DFT results

formula & symmetry & system & method & result & measured \\
\hline
BaIn$_2$Sb$_4$ & Pnma & - & Boltzmann equation in r2SCAN & fractional contribution of intermode tunnelling to κ$_{ph}$ at T = 300 K from the phonon Boltzmann equation in r2SCAN 13.70 %; lattice thermal conductivity anisotropy ratio κ$_{max}$/κ$_{min}$ at 300 K (BTE, r2SCAN) 2.98; minimum over directions of the lattice thermal conductivity κ$_l$ at 300 K from r2SCAN Boltzmann transport 0.44 W m-1 K-1; mean relative phonon linewidth at 300 K (BTE, r2SCAN) 2.05 %; average lattice thermal conductivity at 300 K from the Boltzmann transport equation with r2SCAN 0.82 W m-1 K-1 & thermal conductivity 1.7 W/(m K) (298 K, total, ingot sample, p-type) \\
TiW$_2$Si$_6$ & I4/mmm & - & r²SCAN & bulk modulus 201 GPa & - \\
MgHgTe$_2$ & R3m & temperature: 300 & Boltzmann equation in the hybrid HSE06 & direction-averaged lattice thermal conductivity κ$_{lat}$ at 300 K from the HSE06 phonon BTE 2.49 W m-1 K-1; lattice thermal conductivity along the least conductive direction at 300 K (BTE, HSE06) 1.99 W m-1 K-1; κ$_{ph}$ anisotropy ratio (max/min, 300 K, HSE06-BTE) 1.37; avg. phonon linewidth/frequency (300 K, BTE, HSE06) 4.00 % & - \\
Mg$_3$CuGa$_3$ & C2/m & - & r²SCAN & E$_f$ -0.17 eV/atom & - \\